Computed values

r2SCAN ΔSCF on r2SCAN+rVV10 geometries predicts that an N atom (in C2H7GaNO; bonded to 2 C and Ga, and to Zn of the surface) of the adsorbed product of the step O-Ga(NMe2)2* + H2O → O-Ga(NMe2)(OH)* + HNMe2 (earlier: Ga(NMe2)3 monomer binds at O-H and loses NMe2 as HNMe2) on hydroxylated wz-ZnO(0001) (5.6 μ-OH nm⁻²) (coverage 0.92 per nm²) (remark: its lab check passed, but had no case like this; the slab has an unscreened polarization field; the slab's own field lowers the top's lines by roughly 0.2 eV against the substrate's; the product may have lower forms) has a N 1s core ionization energy (relative to the vacuum level of the surface with no adsorbate, calibrated using one experimental peak) of 401.74 eV.
PBE0-D3(BJ)/SMD//B3LYP-D4 predicts that the aqueous cleavage of the Ge-O bond of Ge(GeH3)2(OH)-OGeH3 (a cluster model of germanium's native oxide) by water (3 further explicit waters, in pure water, direct path with no adduct) (remark: this method missed its lab check) has a Gibbs energy of activation at 25 °C taken as the largest increase from the reactants or any preceding minimum of 90.3 kJ/mol and a lg(k/s⁻¹) per bond from Eyring theory in pure H2O at 25 °C of -3.0.
PW6B95-D3(BJ)//ωB97X-D3(BJ) gives the gas-phase oxidative addition Rh(acac) + HBr → RhH(acac)Br (acac: acetylacetonate) (remark: the same calculation in ωB97M-V missed its lab check on activation energies; a ground state's spin is unsure) a ΔH‡ (298 K, triplet path, vs. separated reactants) of -35.6 kJ/mol.
r2SCAN+rVV10 predicts that a W atom (in F5W; bonded to 5 F, and to Ir of the surface) of the adsorbed product of the step WF6 → WF5* + F* on bare Ir(111) (coverage 0.98 per nm²) (remark: the product may have lower forms) has a d_min(W–F) of 1.83 Å, a longest W–F bond of 1.98 Å, an adsorbate–surface W–Ir bond length of 2.39 Å and a z coordinate relative to the highest non-hydrogen atom of the slab without adsorbate of 2.6 Å.
r2SCAN ΔSCF on HSE06 geometries gives a Si atom (bonded to 2 O at 1.62 to 1.67 Å and 1 N at 1.75 Å; 1.4 Å from the defect's centre; 3.4 Å into the amorphous Si4O5N2 from the interface) at an O vacancy (charge 0; 4.7 Å into the amorphous Si4O5N2 from the interface) in a stack of Si4O5N2 layer on the (001) surface of silicon (remark: atoms' shifts narrowly missed their lab check; one small model of the interface; a final state kept from drawing electrons into an empty level; the frozen core made Si's shifts 12% too large in test molecules) a Si 2p core-level shift relative to the same atom in the defect-free structure of -0.84 eV.
transition-state theory with Eckart tunneling on r2SCAN-D4//ωB97X-D3(BJ) gives the gas-phase protolysis Pt(MeCp)(CH3)3 + CH3CH2OH → Pt(CH3CH2O)(MeCp)(CH3)2 + CH4 (remark: the same calculation in ωB97M-V missed its lab check on rates) a log10 k at 100 °C (high-pressure limit, k in cm³ molecule⁻¹ s⁻¹) of -34.7, a log10 k at 200 °C (high-pressure limit, k in cm³ molecule⁻¹ s⁻¹) of -30.7, a log10 k at 300 °C (high-pressure limit, k in cm³ molecule⁻¹ s⁻¹) of -28.0 and a log10 k at 400 °C (high-pressure limit, k in cm³ molecule⁻¹ s⁻¹) of -26.0.
HSE06 on r2SCAN geometries gives an O atom (bonded to 2 In and 1 Ga; 2.52 Å from the defect) at an O vacancy with one H 3.9 Å away (charge -1; as H on metal; the missing O was bonded to 2 In and 1 Zn; the metals nearest to the vacant site are Ga at 1.1 Å, Zn at 1.8 Å, Zn at 2.0 Å, In at 3.3 Å and Zn at 3.4 Å) in amorphous 3:1:1 indium-gallium-zinc oxide (remark: such values missed their lab check; a learned potential made the glass; it may ionize in a larger cell; metals trap two of the electrons, and in HSE06 such forms are almost never as stable as charge +1) a ¹⁷O quadrupole coupling C_Q (eQV_zz/h) of 5.42 MHz.
DD-PBE0 on HSE06 geometries gives a vacant Hf site complexed with a W-on-Hf substitution in ordered Hf0.5Zr0.5O2 [No. 7] (polar orthorhombic phase, Hf and Zr in alternate (001) planes, charge -3, spin 1/2, about C1 symmetry, nucleus: Zr with 7 O at 1.94 to 2.46 Å, 3.87 Å from the atom with the most spin) (remark: not checked against measurements) an e²qQ/h (⁹¹Zr) of -27.1 MHz.
r2SCAN predicts that AlAs [No. 216] (in compression along [110], other stresses relaxed) has a compressive Cauchy stress at a compressive strain of 0.8% of 0.96 GPa, a compressive Cauchy stress at a compressive strain of 2% of 2.47 GPa, a compressive Cauchy stress at a compressive strain of 4% of 5.16 GPa, a compressive Cauchy stress at a compressive strain of 6% of 8.11 GPa, a compressive Cauchy stress at a compressive strain of 8% of 11.4 GPa and a compressive Cauchy stress at a compressive strain of 10% of 14.9 GPa.
r2SCAN predicts that the Σ3 (111)[1-10] symmetric tilt grain boundary in CsCl-type RhAl (pulled along its normal at 0 K with the lateral lattice held, 28-site bicrystal 4.2 Å across at its narrowest with boundaries 12 Å apart, 450 eV cutoff, strain counted from the clean bicrystal's length) has a distance between the Al-Rh neighbours that the load stretches most (at 0% strain) of 2.71 Å and a radius of the largest empty sphere between nuclei at 0% strain of 2.1 Å.
rev-vdW-DF2//r2SCAN+rVV10 gives the etch step *Hf + *OH + HF(g) + NH3(g) → *Hf-F + H2O(g) + NH3(g) (HF turning OH into H2O, with NH3 as the proton's relay) on amorphous HfO2 with 6.7 OH per nm² (1.19 nm² cell) (remark: not checked against measurements; a better way to the gas may need less; one patch of a glass that a learned potential made; the product is barely a minimum) an E_des of both gaseous products of 1.80 eV.
r2SCAN ΔSCF predicts that a Zn atom (neighbours O at 1.92, 1.96, 2.06 and 2.09 Å; nearest metal Zn at 2.95 Å; 2.49 Å from the defect) at interstitial H (charge +1; as a hydroxyl; nearest metals Zn at 2.4 Å, Zn at 2.4 Å, Zn at 2.5 Å, In at 2.7 Å and Zn at 2.8 Å) in amorphous In-Ga-Zn oxide (In:Ga:Zn = 1:1:2) (remark: not checked against measurements; a learned potential made the glass; includes a lasting rearrangement of the glass; without the cell's charged background, about 0.2 eV higher per unit of positive charge) has a ΔBE(Zn 2p) relative to the Zn mean in the defect-free film of 0.09 eV.
rev-vdW-DF2 gives CH3CH2OH* → CH3CH2O* + H* on Mo(110) precovered with 4.5 N(CH3)2/nm² (1.12 nm² cell) (remark: this method missed its lab check on clean surfaces' barriers; the layer rearranges into a higher form than its reference, and a lower one may exist) an ETS − EIS, with the adsorbed reactant as initial state of 0.26 eV and an Ea of the reverse step, with the products adsorbed apart as the reference of 1.86 eV.
r2SCAN+rVV10 gives the reaction SiH4(g) → SiH3* + H* (dissociative adsorption; SiH3 goes to the As atom and H to the In atom) at two bonded surface atoms (bare In and bare As) on clean InAs (110) (1.57 nm² cell) (remark: this method missed its lab check on barriers) a ΔE‡ (from the adsorbed state) of 1.23 eV, a transition-state energy relative to the separated reactants of 0.91 eV, a backward reaction barrier of 0.27 eV and an Ea,overall (largest energy increase from any state to a later one) of 1.23 eV.
r2SCAN gives an O atom (neighbours Ga at 1.83 Å (which has 4 O), In at 2.11 Å (5 O), In at 2.13 Å (4 O); 2.59 Å from the defect) at an O vacancy holding one H (charge +1; as H on metal; the missing O was bonded to 3 In; nearest metals In at 2.0 Å, In at 2.1 Å, In at 2.4 Å, Ga at 3.1 Å and Zn at 3.3 Å) in amorphous 2:3:1 indium-gallium-zinc oxide (remark: such values missed their lab check; a learned potential made the glass) a ¹⁷O quadrupole coupling C_Q (eQV_zz/h) of 5.23 MHz and an electric-field-gradient (EFG) asymmetry η of 0.56.
r2SCAN gives a vacant O site complexed with a Ca-on-Ga substitution in β-Ga2O3 [No. 12] (on the Ga site with 6 O neighbours at a mean 2.00 Å and the O site with 3 Ga neighbours at a mean 1.87 Å, net spin 1 μB at charge 0 and 0 μB at charge -1, in a metastable form at charge 0) (remark: one charge is never the lowest (negative U)) a configuration coordinate displacement ΔQ for the 0/-1 transition of 3.58 amu^½ Å and a largest atom displacement on changing charge state, 0/-1 of 0.27 Å.